InGa₄As₂Sb₃ (R3m, rhombohedral) (under biaxial strain of +3% in the (0001) plane) was studied in PBEsol, where its lattice constant a equals 4.387 Å, its lattice constant c equals 51.39 Å, its density equals 5.285 g/cm³, its mean distance to the nearest neighbour equals 2.575 Å, its shortest distance from In to its first shell of neighbours equals 2.670 Å and its longest distance from In to its first shell of neighbours equals 2.827 Å.

When unstrained InN (wurtzite, P63mc) is measured, a = 3.544, c = 5.718 Å and the density is 6810 kg/m³ (300 K). Within PBE, wurtzite InN (P63mc) (+2.4% biaxial strain in the (0001) plane) is found to have a lattice constant a of 3.669 Å, a lattice constant c of 5.688 Å, a density of 6.453 g/cm³, a mean distance to the nearest neighbour of 2.203 Å, a shortest distance from In to its first shell of neighbours of 2.203 Å and a longest distance from In to its first shell of neighbours of 2.213 Å.

VNbO₄ (Cmmm, orthorhombic) (external pressure of 8 GPa) was studied in PBEsol, where its lattice constant a equals 6.504 Å, its lattice constant b equals 6.586 Å, its lattice constant c equals 2.921 Å, its density equals 5.517 g/cm³, its mean distance to the nearest neighbour equals 1.944 Å and its shortest distance from V to its first shell of neighbours equals 1.936 Å.

Within r2SCAN, Nb₂CSi (Pmmn, orthorhombic) (external pressure of 16 GPa) is found to have a lattice constant a of 3.055 Å, a lattice constant b of 4.683 Å, a lattice constant c of 7.401 Å, a density of 7.085 g/cm³, a mean distance to the nearest neighbour of 2.208 Å and a shortest distance from C to its first shell of neighbours of 2.091 Å.

Within PBE, CoPtGeSi (Pm, monoclinic) is found to have a lattice constant a of 5.368 Å, a lattice constant b of 3.530 Å, a lattice constant c of 6.060 Å, a density of 10.26 g/cm³, a mean distance to the nearest neighbour of 2.383 Å and a β of the conventional cell of 90.64 °.

Experiment gives CoSi2 (CaF2 type, Fm-3m) at ambient pressure a = 5.37 Å. Experiment gives CoSi2 (cubic, Fm-3m) at ambient pressure a density of 4.94 g/cm³ (theoretical density). Within r2SCAN, CaF2-type cobalt disilicide (external pressure of 4.5 GPa) is found to have a lattice constant a of 5.275 Å, a density of 5.207 g/cm³, a mean distance to the nearest neighbour of 2.284 Å, a shortest distance from Co to its first shell of neighbours of 2.284 Å, a longest distance from Co to its first shell of neighbours of 2.284 Å and a change in volume of -2.131 %.

ZrMo₃S₈ (Pmm2, orthorhombic) (under biaxial strain of -2.4% in the (010) plane) was studied in PBE+D3(BJ), where its lattice constant a equals 3.150 Å, its lattice constant b equals 12.05 Å, its lattice constant c equals 5.499 Å, its density equals 5.055 g/cm³, its mean distance to the nearest neighbour equals 2.409 Å and its shortest distance from Zr to its first shell of neighbours equals 2.477 Å.

In experiments on unstrained Ge2Sb2Te5 (phase not stated), the density is 6.15 g/cm³ (approximate). GST (Ge₂Sb₂Te₅) (Cm, monoclinic) (uniaxial strain ε = +3% along [001]) was studied in PBE, where its lattice constant a equals 13.89 Å, its lattice constant b equals 6.117 Å, its lattice constant c equals 9.938 Å, its density equals 5.774 g/cm³, its mean distance to the nearest neighbour equals 2.852 Å and its shortest distance from Ge to its first shell of neighbours equals 2.734 Å.

Within PBE, an atomically thin sheet of Sb₄S₃Te₃ is found to have a lattice constant a of 4.104 Å, a lattice constant b of 7.193 Å, a mean distance to the nearest neighbour of 2.730 Å, a height between the outermost atoms of 7.430 Å, a shortest distance from Sb to its first shell of neighbours of 2.520 Å and a longest distance from Sb to its first shell of neighbours of 3.214 Å.

Rb₃NbSe₄ (I4̄2m, tetragonal) was studied in PBE, where its lattice constant a equals 7.378 Å, its lattice constant c equals 13.76 Å, its density equals 2.949 g/cm³, its mean distance to the nearest neighbour equals 2.797 Å, its shortest distance from Rb to its first shell of neighbours equals 3.385 Å and its longest distance from Rb to its first shell of neighbours equals 3.506 Å.

Within PBEsol, Cu₂AuIn (F4̄3m, cubic) (external pressure of 16 GPa) is found to have a lattice constant a of 6.065 Å, a density of 13.07 g/cm³, a mean distance to the nearest neighbour of 2.626 Å, a shortest distance from In to its first shell of neighbours of 2.626 Å, a longest distance from In to its first shell of neighbours of 2.626 Å and a change in volume of -8.852 %.

InGa2Al3P6 (Cm) (-1.6% uniaxial strain along [001]) was studied in PBEsol, where its lattice constant a equals 12.98 Å, its lattice constant b equals 3.926 Å, its lattice constant c equals 10.88 Å, its density equals 3.437 g/cm³, its mean distance to the nearest neighbour equals 2.367 Å and its shortest distance from P to its first shell of neighbours equals 2.339 Å.